Computed values

## Au2 Ge4 Hf1 Zr1 in P4mm, neutral missing Hf atom, 32-atom cell
r2SCAN results
density of states within about 0.4 eV of the Fermi energy: 0.413 states/eV per atom

## InGa4As5 in I-4m2
HISS+SOC results
calculated bandgap energy: 1.24 eV
measured: Ga0.8In0.2As (alloy, F-43m): band gap 1.13 eV (film, 300 K, direct, epitaxial single crystal on (100) GaAs, n = 1e17 to 1e18 cm-3, electroreflectance)

## Al2 As3 Ga3 N2 in R3m
PET-OMAD-S (machine-learned potential) results
volume: 17.6 Å^3/atom

## hexagonal Laves phase Be2Re
PET-OMat-S (machine-learned potential) results
volume: 9.9 Å^3/atom

## Ag1 Mg1 Pd1 Pt1 in Pmmm
r²SCAN+D3(BJ) results
density of states within about 0.4 eV of the Fermi energy: 0.356 states/eV per atom

## Ba2 O6 Sn1 Y1 in Fm-3m, F-on-O substitution, 1 in 18
HSE06 results
density of states within about 0.4 eV of the Fermi energy: 0.542 states/eV per atom

## Co1 Fe1 Ni1 O4 in Imma, neutral missing O atom (next to 2 Co, 1 Fe and 1 Ni), 28-atom cell
r2SCAN results
remark: doubtful: the run may have ended in a false, metastable or unconverged electronic or spin state
calculated E_gap (HOMO-LUMO): 0.000 eV

## Ba1 Sn2 Sr1 Zn2 in P-3m1, (11-20) slab, 9.2 Å film
HSE06 results
remark: doubtful: the cells may differ in a second way, such as a distortion that only some of them made, so their differences needn't come from the stated change
ionisation energy: 3.28 eV